{"formula": "monoclinic Sn2GeS2Se4", "sg": "Cm, no. 8", "xc": "PET-MAD-S 1.6+D3(BJ) (machine-learned potential)", "bulk modulus B [GPa]": 38}
{"formula": "rhombohedral Mg3Hg2S4Se(11-20) surface", "sg": "R3m, no. 160", "case": "4.1 Å thick", "xc": "HSE", "calculated E_g (direct) [eV]": 2.977}
{"formula": "hexagonal Ag3Zn(0001) surface", "sg": "P63/mmc, no. 194", "case": "4.6 Å thick", "xc": "r²SCAN", "remark": "doubtful", "workfunction [eV]": 4.34}
{"formula": "ScInSi2O7", "sg": "C2", "case": "N substituting for O (site 3 of 4), 1 in 21", "xc": "GGA-PBEsol", "cell parameter a [Å]": 6.581, "unit-cell parameter b [Å]": 8.578, "lattice parameter c [Å]": 4.730, "mean dopant–neighbour distance over the 2 closest atoms [Å]": 1.681, "relative change in volume per atom [%]": 0.619}
{"formula": "Au", "sg": "Fm-3m", "case": "(111) surface, 9.5 Å film", "xc": "SevenNet-0 (machine-learned potential)", "γ_surf [J m⁻²]": 0.72, "measured": "Au (fcc, Fm-3m): mean surface energy 1.4 J/m²"}
{"formula": "monoclinic SnGe2SeTe2(010) surface", "sg": "Cm, no. 8", "case": "4.2 Å thick", "xc": "PW91", "conduction band minimum below the vacuum level [eV]": 3.99}
{"formula": "rhombohedral InB3P2Sb2(11-20) surface", "sg": "R3m, no. 160", "case": "7.4 Å thick", "xc": "GGA-PBE", "conduction band minimum below the vacuum level [eV]": 4.33}
{"formula": "rhombohedral Bi2MnS2Te2", "sg": "R3m, no. 160", "case": "two-dimensional structure, 1-layer", "xc": "LDA", "net magnetic moment μ [μ_B/atom]": 0.71}
{"formula": "cubic ordered SrCd0.5Hg0.5", "sg": "Fm-3m, no. 225", "xc": "SCAN", "D(E) averaged from about 0.4 eV below to about 0.4 eV above E_F [states/eV per atom]": 0.651}
{"formula": "wurtzite Si0.5Ge0.5(10-10) surface", "case": "6.8 Å thick hydrogen-passivated film", "xc": "GGA-PBE", "remark": "doubtful: it includes the strain energy of another functional's geometry", "E_surf with the bulk solid and H2 molecules as reference states [J m⁻²]": 0.192}
{"formula": "tetragonal CdF2", "sg": "I4/mmm, no. 139", "case": "O substituting for F (OF), -1.2% equibiaxial strain parallel to (001), O doping level 6.25%", "xc": "r2SCAN+rVV10", "calculated largest gap near E_F [eV]": 2.409, "calculated energy gap between occupied and unoccupied states [eV]": 0.000, "measured": "undoped CdF2 (cubic fluorite, Fm-3m): band gap 8.0 eV"}
{"formula": "hexagonal PdBaNaH3", "sg": "P63/mmc, no. 194", "xc": "GGA-PBE", "calculated largest gap near E_F [eV]": 1.391, "calculated energy gap between occupied and unoccupied states [eV]": 1.391}
{"formula": "bcc Fe(001) surface", "case": "4.2 Å thick", "xc": "GGA-PBEsol", "γ_surf [J m⁻²]": 2.95, "measured": "Fe (δ, Im-3m): mean surface energy 2.22 J/m² (high temperature, near melting point)"}
{"formula": "trigonal MoNbSSe3", "sg": "P3m1, no. 156", "case": "P substituting for S (PS), site fraction 1/4", "xc": "GGA-PBE", "remark": "doubtful: it includes the strain energy of another functional's geometry", "ΔE_sub [eV]": 1.67}
{"formula": "dyscrasite (Ag3Sb)", "sg": "Pmm2, no. 25", "xc": "GGA-PBEsol", "D(E) averaged from about 0.4 eV below to about 0.4 eV above E_F [states/eV per atom]": 0.284}
{"formula": "hexagonal Ga2InP3(10-10) surface", "sg": "P63mc, no. 186", "case": "10.2 Å thick", "xc": "r²SCAN", "mean nearest-neighbour distance [Å]": 2.369, "vertical distance between the film's topmost and bottommost nuclei [Å]": 8.856, "minimum atomic pair distance r_min [Å]": 2.244}
{"formula": "Na2FeCoF6", "sg": "C2/m", "case": "neutral F vacancy (next to 1 Co, 1 Fe and 2 Na), 30-atom cell", "xc": "LDA", "total magnetization of the cell [μB]": 20, "highest spin magnetic moment among all atomic sites [μB]": 3.650}
{"formula": "cubic Na5C3N6", "sg": "Im-3m, no. 229", "case": "neutral Na monovacancy (VNa) (site 2 of 2), 28-atom host supercell", "xc": "GGA-PBE", "mean outward relaxation of the nearest neighbours around the defect [Å]": 0.196, "maximum displacement of a host atom from its unrelaxed position [Å]": 0.196}
{"formula": "orthorhombic ordered GaP0.75As0.25", "sg": "Pmm2, no. 25", "xc": "revPBE", "calculated largest gap near E_F [eV]": 1.010, "calculated energy gap between occupied and unoccupied states [eV]": 1.010, "measured": "GaP0.75As0.25 (alloy, F-43m): band gap 2.12 eV (300 K, indirect, single-crystal epitaxial film, optical measurement)"}
{"formula": "monoclinic PtHfS2Se2", "sg": "Pm, no. 6", "case": "two-dimensional structure, 1-layer", "xc": "HSE06@PBE", "remark": "doubtful", "conduction band minimum below the vacuum level [eV]": 4.97}
{"formula": "orthorhombic BiSbSe2I2", "sg": "Pmc21, no. 26", "case": "two-dimensional structure, 2 layers thick", "xc": "PBE+D3(BJ)", "calculated E_gap [eV]": 1.40}
{"formula": "TiSiC2", "sg": "P63mc", "xc": "SevenNet-0 (machine-learned potential)", "modulus of rigidity (Hill average) [GPa]": 67.99, "Young's modulus E in the Hill approximation [GPa]": 182.5, "C11 [GPa]": 319.2, "C12 [GPa]": 161.3, "C13 [GPa]": 143.4, "C33 [GPa]": 228.7}
{"formula": "rhombohedral FeBi2ScO6", "sg": "R3, no. 146", "xc": "HSE", "calculated largest gap near E_F [eV]": 3.388, "calculated energy gap between occupied and unoccupied states [eV]": 3.388, "highest spin magnetic moment among all atomic sites [μB]": 4.199}
{"formula": "Ag2CO3", "sg": "P21/m", "case": "neutral O vacancy (3-fold site), 36-atom cell", "xc": "HSE06@PBE", "calculated largest gap near E_F [eV]": 2.276, "calculated energy gap between occupied and unoccupied states [eV]": 2.276, "measured": "undoped Ag2CO3 (monoclinic, P21/m): band gap 2.5 eV"}